DFT results

When gaseous ScI2 (name: scandium diiodide) is calculated with ωB97X-D3(BJ), the harmonic wavenumber (mode 1 of 4 in ascending order) is 28 cm-1, the harmonic wavenumber (mode 2 of 4 in ascending order) is 31 cm-1, the harmonic wavenumber (mode 3 of 4 in ascending order) is 145 cm-1 and the harmonic wavenumber (mode 4 of 4 in ascending order) is 349 cm-1.
We ran rev-vdW-DF2//r2SCAN+rVV10 on GeH4 adsorbed on the clean, buckled-dimer Si(100)-p(2×2) surface (coverage 0.85 × 10¹⁴ cm⁻², molecular state) (remark: the same calculation in r2SCAN+rVV10 missed its lab check; at best metastable, as a reacted form is lower in r2SCAN+rVV10) and found that its adsorption energy (negative if bound) is -0.43 eV.
When h-BN-like GaN with 8.33% B substitution on the cation sublattice, layers constrained to be planar (εxx = εyy = -1% referred to the wurtzite phase's (0001) plane, one SQS realization, Ga44B4N48) is calculated with DFT-PBEsol (remark: the same calculation in HSE06 missed its lab check), the calculated band gap (counting any defect levels) is 2.2 eV.
We ran ωB97M-V//ωB97X-D3(BJ) on gaseous InCl(OiPr) (name: chloro(isopropoxo)indium) and found that its change in the anion's energy on relaxing from the neutral's geometry is -0.69 eV.
When layer of Ti adatoms on the Si-terminated (111) surface of C54-phase TiSi2 (surface cell area 1.36 nm²) is calculated with r2SCAN+rVV10//rev-vdW-DF2 (remark: not checked against measurements; lies above a mixture of thinner and denser layers in rev-vdW-DF2; the program warned about an electronic state), the mean formation energy per adsorbate (4.4 per nm², against Ti(s)) is -0.28 eV.
When CH3CH2OH* → CH2CH2OH* + H* on Co(0001) is calculated with harmonic transition-state theory on rev-vdW-DF2 (remark: this method missed its lab check on barriers), the log10 of the forward rate constant in s⁻¹ (200 °C) is 4.5, the log10 of the forward rate constant in s⁻¹ (300 °C) is 5.7, the log10 of the forward rate constant in s⁻¹ (400 °C) is 6.6, the log10 of the backward rate constant in s⁻¹ (300 °C, per site at unit coverages) is 6.8 and the log10 of the reaction probability per collision from the gas (300 °C) is -5.3.
We ran HSE06 on r2SCAN geometries on a Zn atom (neighbours O at 1.87, 1.88 and 1.96 Å; nearest metal Ga at 2.96 Å; 2.08 Å from the defect) at an O vacancy (charge +1; the missing O was bonded to 2 In and 2 Zn; nearest metals In at 1.9 Å, Zn at 2.1 Å, In at 2.4 Å, Zn at 2.5 Å and Zn at 3.5 Å) in In-Ga-Zn oxide (amorphous, 2:1:3 metal atomic ratio) (remark: a learned potential made the glass; this form is never the stable one in HSE06) and found that its net s spin on the atom (in its PAW sphere) is 0.007 electrons, its net p spin on the atom (in its PAW sphere) is 0.018 electrons and its net d spin on the atom (in its PAW sphere) is 0.016 electrons.
We ran hybrid DFT (HSE06) on the F-H pair (F_O–H_i) in m-hafnium(IV) oxide (charge +1, spin 1/2, on the O site with 3 Hf at a mean 2.08 Å, about C1 symmetry, nucleus: Hf with 7 O at 2.03 to 2.29 Å, 3.53 Å from the atom with the most spin) (remark: hardly checked against measurements for such a metal; this charge is never the stable one; the orbital term is left out, and may be large; the isotropic part lacks core polarization) and found that its isotropic ¹⁷⁷Hf hyperfine coupling a is 14.5 MHz and its axial ¹⁷⁷Hf hyperfine coupling b (A∥ = a + 2b) is -0.41 MHz.
When N bound to a monovacancy in elemental ruthenium [#194] (N at a site neighboring 3 Ru) is calculated with RPBE on rescaled r2SCAN geometries (remark: not checked against measurements), the binding energy of interstitial N to the vacancy (positive if they attract, without zero-point energy) is 1.17 eV and the binding energy of interstitial N to the vacancy (positive if they attract, with zero-point energy from r2SCAN) is 1.18 eV.
When a surface Zn atom (bonded to 3 O, and to N of the adsorbate; 0.2 Å above the adsorbate-free surface's top heavy atom) beside the adsorbed product of the step Hf(NMe2)3* → Hf(NMe2)2* + NMe2* (earlier: Hf(NMe2)4 dissociates at its bond to NMe2) on bare wurtzite ZnO(10-10) (coverage 0.75 per nm²) is calculated with HSE06 ΔSCF on r2SCAN+rVV10 geometries (remark: its lab check passed, but had no case like this; the product may have lower forms), the core-level Zn 2p3/2 binding-energy shift (relative to the substrate's own line) is 0.88 eV.
We ran r2SCAN+rVV10//rev-vdW-DF2 on the reaction Ru(Me-amd)2(CO)2* → Ru(CH3NC(CH3)NCH2)(Me-amd)(CO)2* + H* on Ru/Si-terminated CsCl-type RuSi(110) (Me-amd: N,N'-dimethylacetamidinate) (remark: the same calculation in rev-vdW-DF2 missed its lab check; no saddle, and the path may rise further) and found that its energy of the proposed path's top above the adsorbed reactant is 0.66 eV and its energy of the proposed path's top relative to the gas-phase reactant is -0.50 eV.
When the reaction O-H* + RuO4 → O-RuO3(OH)* on amorphous-like RuO2 layer on Ru(0001) with 3.8 surface OH per nm² (modelling Ru's native oxide) (1.57 nm² supercell) is calculated with optB88-vdW//r2SCAN+rVV10 (remark: not checked against measurements; its electronic state is in doubt; one patch of a glass that a learned potential made; other bonds change too), the reaction energy (from the separated reactants to the adsorbed products, with the surface annealed) is -2.23 eV.
When a surface O atom (bonded to H and Al, and to Si of the adsorbate; donating an H bond to I; 0.3 Å below the adsorbate-free surface's top heavy atom) beside reacted SiI4 (split into I3Si (on O) and I (with no bond to the surface)) on OH-terminated amorphous Al2O3 (7.2 OH nm⁻²) (adsorption density 0.90 nm⁻²) is calculated with PBEsol ΔSCF on r2SCAN+rVV10 geometries (remark: its lab check passed, but had no case like this; one small patch, and a learned potential made the glass; the surface is metastable, as it has a lower form; other products may be lower), the core-level O 1s binding energy (from the vacuum level of the adsorbate-free surface, calibrated to one measured line) is 537.96 eV and the core-level O 1s binding-energy shift (relative to the substrate's own line) is 1.92 eV.
We ran optB88-vdW//rev-vdW-DF2 on the reaction TiCl4(gas) + 3 SiH2Cl2(gas) ⟶ TiSi(solid) + 2 SiCl2(gas) + 6 HCl(gas) (remark: this method missed its lab check, putting depositions too far uphill) and found that its electronic reaction energy is 7.91 eV, its reaction free energy with each gas at 1 bar (200 °C) is 5.18 eV, its reaction free energy with each gas at 1 bar (300 °C) is 4.65 eV and its reaction free energy with each gas at 1 bar (400 °C) is 4.12 eV.
We ran r2SCAN+rVV10 on non-polar orthorhombic (Pbcn) HfO2 with Nb on 12.5% of the cation sites and N on 6.25% of the anion sites (stress-free, one quasi-random Hf28Nb4O60N4 cell) and found that its effective coordination number of Nb is 5.2, its mean bond length of Nb is 1.991 Å, its effective coordination number of Hf is 5.8, its mean bond length of Hf is 2.082 Å, its effective coordination number of O is 2.9 and its mean bond length of O is 2.076 Å.
We ran HSE06-D3(BJ)//r2SCAN+rVV10 on the reaction Ga(C2H5)3(g) → Ga(C2H5)2* + C2H5* (dissociative adsorption; Ga(C2H5)2 goes to the P atom and C2H5 to the In atom) at two top atoms that surface each other across a trough (bare In and bare P) on clean (110) face of InP (1.47 nm² surface cell) (remark: not checked against measurements) and found that its adsorption energy before reaction (negative if bound) is -1.73 eV and its reaction energy (from the separated reactants to the product) is -1.58 eV.
We ran RPBE on a Rh dopant on a Mo site (RhMo) in tetragonal moly disilicide (remark: not checked against measurements) and found that its relaxation volume is 0.0 Å³, its slope of the formation energy with tensile biaxial strain in the (001) plane is -30 meV/% and its slope of the formation energy with tensile strain under uniaxial stress along [100] is -11 meV/%.
When CH2 adsorbed on the Si/Ti-terminated Ti5Si3(0001) surface is calculated with optB88-vdW//rev-vdW-DF2 (remark: the same calculation in rev-vdW-DF2 missed its lab check; its magnetic state may differ from rev-vdW-DF2's; the program warned about an electronic state), the formation energy (against CH4(g) and H2(g)) is 0.01 eV.
We ran HSE06 ΔSCF on r2SCAN+rVV10 geometries on an N atom (in C7H11NZr; bonded to 2 C and Zr; accepting an H bond from O) of the adsorbed product of the step O-H* + O-Zr(C5H5)(NMe2)2* → (O)2Zr(C5H5)(NMe2)* + HNMe2 (earlier: ZrCp(NMe2)3 binds at O-H and loses NMe2 as HNMe2) on OH-terminated amorphous SiO2 (4.1 OH nm⁻²) (adsorption density 0.69 nm⁻²) (remark: not checked against measurements; one small patch, and a learned potential made the glass; the surface is metastable, as it has a lower form; the product may have lower forms) and found that its core-level N 1s binding-energy shift (relative to N bonded to 2 C and Zr in gaseous ZrCp(NMe2)3) is 0.98 eV.
When the reaction Mo(NH3)F* → Mo(NH3)* + F* on Mo/N-terminated β-Mo2N(001) is calculated with rev-vdW-DF2 (remark: this method missed its lab check), the activation barrier from the adsorbed reactant is 0.51 eV.
When N vacancy close to the Si(001)/Si3N4 interface (interface 2, depth 2.3 Å into a-Si3N4, 3 silicon neighbors) is calculated with hybrid DFT (HSE06) (remark: one site in one model; shallow levels aren't counted; includes a wider rearrangement of the stack; probably a metastable form), the stable charge with the Fermi level at the VBM of Si is 1 e and the stable charge with the Fermi level at the CBM of Si is -1 e.
We ran ωB97M-V//r2SCAN+rVV10 on the reaction C6H6N* + H2O → aniline + OH* at a full inhibitor layer of aniline (bound by aniline + OH* → C6H6N* + H2O; 2.3 per nm²) on hydroxylated m-ZrO2(-111) with 4.5 bridging OH/nm² (1.33 nm² supercell) (remark: r2SCAN+rVV10 missed its lab check on layers' densities and losses) and found that its activation barrier (from the adsorbed state) is 0.34 eV, its transition-state energy (relative to the separated reactants) is -0.63 eV, its reaction energy (from the separated reactants to the adsorbed products) is -1.19 eV, its reaction energy (from the separated reactants to the separated products) is 0.19 eV and its desorption energy of the gaseous product is 1.38 eV.
When the reaction Hf(NMe2)4 → C8H23HfN4* + H* (by C-H scission; Hf(NMe2)4 = tetrakis(dimethylamido)hafnium) on bare CoSi2(111), ending in a Si-Co-Si trilayer (1.10 nm² cell) is calculated with optB88-vdW//r2SCAN+rVV10 (remark: not checked against measurements), the reaction energy (from the separated reactants to the adsorbed products) is -2.18 eV.
When gaseous Se(NMe2)⁺ (singlet, cation of: (dimethylamido)selenium) is calculated with ωB97X-D3(BJ), the Hirshfeld charge on the Se atom is 0.46 e and the Hirshfeld charge on the dimethylamido ligand is 0.54 e.